DFT results

When Hf3AgAu2Zn6 (space group #71) is calculated with PET-OMat-S (machine-learned potential), the isotropic aggregate VS is 1.624 km s⁻¹ and the elastic Debye temperature θD is 213.2 K.